Calculated properties

According to r2SCAN, TiNb2Se (P4/nmm) has a formation energy of -0.64 eV per atom.
According to r2SCAN, Tl2BiInS4 (C2/m) has a formation energy of -0.59 eV per atom.
According to r2SCAN+D4, MoSeS (P-3m1) has a formation energy of -0.87 eV per atom.
At the r2SCAN level, Sc3ZnAl7Ge (Cmcm) shows a formation energy of -0.46 eV per atom.